First-principles data

rhombohedral Gd$_2$MnAl$_3$ (R$\bar{3}$m) was studied in r2SCAN meta-GGA, where its E$_{form}$ equals -0.5 eV/atom.
orthorhombic NbRe$_2$B (Cmcm) was studied in r2SCAN meta-GGA, where its V/N equals 13 Å³/atom.
tetragonal Ac$_4$GeS$_3$ (I4/mmm) was studied in r2SCAN meta-GGA, where its V/N equals 30 Å³/atom.
Sc3ZrC3O (Pmmm) was studied in r2SCAN meta-GGA, where its compression modulus equals 185 GPa.
NbIn4 (Im-3m) was studied in r2SCAN meta-GGA, where its V/N equals 28 Å³/atom.
Within r2SCAN meta-GGA, monoclinic Tl$_2$CuCdScTe$_4$ (C2/m) is found to have a V/N of 31 Å³/atom.
Within r²SCAN with spin-orbit coupling, monoclinic Sc$_2$Te$_3$ (scandium(III) telluride) (C2/m) is found to have a signed inversion gap at the r2SCAN level (positive if normal, negative if inverted) of -0.76 eV.
InAl3Sb4 (P-43m) was studied in PBEsol, with HSE06's band energies, where its percentage of n-type resistivity due to acoustic-phonon scattering, rounded to the nearest 5% equals 5 %, its momentum relaxation time τ$_m$ of electrons equals 120 fs, its electron mobility along the highest-mobility axis (full matrix elements) equals 690 cm²/Vs, its magnitude of the Seebeck coefficient at an electron concentration of 10¹⁸ cm⁻³ in that model equals 320 uV/K, its conduction-band density-of-states mass from the HSE06 band structure equals 0.31 m0 and its n-type weighted mobility μ$_n$(m$_d$*/m$_0$)^(3/2) equals 120 cm²/Vs.
rhombohedral MoB$_3$ (molybdenum triboride) (R$\bar{3}$m) was studied in r2SCAN meta-GGA, where its E$_{form}$ equals -0.3 eV/atom.
rhombohedral Li$_5$SrMgBi$_2$Sb (R3m) was studied in r²SCAN+rVV10, where its largest principal value of the r2SCAN BTE lattice thermal conductivity tensor at 300 K equals 2.03 W m-1 K-1.
Within r2SCAN meta-GGA, Cu6AlSi (Pmm2) (spin-orbit: if heavy) is found to have a phonon-limited resistivity along the most conductive direction at 300 K of 4.39 μΩ cm, a maximum-to-minimum directional resistivity ratio of 1.86, a r2SCAN Ziman electron-phonon resistivity at 77 K, SOC-corrected where applicable of 0.87 μΩ cm, a phonon-limited TCR at 300 K (r2SCAN, including any SOC correction) of 0.373 % per K, a τ$_{Drude}$ (300 K, r2SCAN, SOC-corrected where applicable) of 14.8 fs and an unscreened plasma frequency (r2SCAN, spin-orbit corrected where applicable) of 7.26 eV.
orthorhombic NaMgBi (Pbca) (temperature: 300) was studied in Boltzmann equation in PET-MAD, on a structure that the potential relaxed and DFT didn't, where its proportion of lattice thermal conductivity due to interband phonon tunnelling at 300 K (Boltzmann transport, machine-learned interatomic potential) equals 17.00 %, its relative contribution of four-phonon processes to the scattering of heat-carrying modes at 300 K, from the Boltzmann transport equation with a machine-learned potential equals 11.0 %, its Λ$_{50}$ at 300 K (phonon BTE, MLIP) equals 15.4 nm, its a-axis lattice thermal conductivity at 300 K (BTE, machine-learned potential) equals 0.99 W m-1 K-1, its bb component of the lattice thermal conductivity tensor at 300 K (BTE with MLIP force constants) equals 0.84 W m-1 K-1 and its c-axis phonon thermal conductivity κ$_{ph}$ at T = 300 K (Boltzmann transport equation, MLFF) equals 0.87 W m-1 K-1.
CdSiP2 (Pna21) was studied in HSEsol, where its calculated VBM–CBM gap equals 2.3 eV. In the lab, CdSiP2 (I-42d) shows a band gap of 2.2 eV.
Within r²SCAN+rVV10, Cs2Ag2Cu2TaVTe8 (P2) is found to have a lattice thermal conductivity κ$_a$ at 300 K from r2SCAN BTE calculations of 0.90 W m-1 K-1, a lattice thermal cond. κ$_{latt}$ ∥ b (T = 300 K, r2SCAN, Boltzmann eq.) of 0.78 W m-1 K-1, a κ$_{ph}$ ∥ c (300 K, BTE, r2SCAN) of 0.32 W m-1 K-1, a phonon mean free path at 50% cumulative lattice thermal conductivity at 300 K (BTE, r2SCAN) of 15.0 nm, a lattice contribution to the thermal conductivity at 300 K (directional average, single isotope per element, r2SCAN + BTE) of 0.67 W m-1 K-1 and a four-phonon contribution to the total scattering rate of heat-carrying phonons at 300 K (BTE, r2SCAN) of 13.0 %.
hexagonal Li$_{11}$O$_6$ (P6$_3$/mmc) was studied in HSE06 hybrid DFT, where its calculated minimum direct band gap equals 2.68 eV.
rhombohedral Zr$_3$ON (R$\bar{3}$) was studied in r2SCAN meta-GGA, where its compression modulus equals 195 GPa.